First-principles data

compound & system & method & remark & mean phonon-defect scattering rate from the force-constant change alone (0.5 THz) [ns⁻¹] & mean phonon-defect scattering rate from the force-constant change alone (1 THz) [ns⁻¹] \\
\hline
ZnO & Fe at an interstitial site (Fe_i), charge state +3, 5 unpaired electrons, free-carrier scattering neglected, defect concentration 1 × 10²⁰ cm⁻³ & HSE06 (partly with r2SCAN force constants) + T-matrix and Boltzmann transport & the same calculation in r2SCAN missed its lab check on dopants that give free carriers; the defect's scattering is probably a little low; leaves out scattering by the defect's spin or reorientation; the longest shear waves are probably too slow & 0.24 & 3.7 \\